DFT results

r²SCAN+rVV10 run on 2×2 In adatom structure of clean InN(0001), neutral Si atom on In's site, slab model with a 1.30 nm² lateral cell (remark: the polar slab has an unscreened field) finished: mean length of the Si atom's bonds to the host (in an adatom's place) = 2.49 Å, mean length of the Si atom's bonds to the host (in the top atomic layer (a site that bears an adatom)) = 1.99 Å, mean length of the Si atom's bonds to the host (in the top atomic layer (a threefold site)) = 1.71 Å, mean length of the Si atom's bonds to the host (in the third atomic layer) = 1.80 Å, mean length of the Si atom's bonds to the host (in the fifth atomic layer) = 1.80 Å